When molybdenum-site tungsten (WMo) in trigonal HfMoSi2C4 (P3m1, no. 156) (1 in every 4 substituted) is calculated with GGA-PBE, the unit cell dimension a is 3.236 Å, the c-axis lattice parameter is 11.02 Å, the mean dopant–neighbour distance over the 4 closest atoms is 2.033 Å and the volume change per atom is 0.067 %.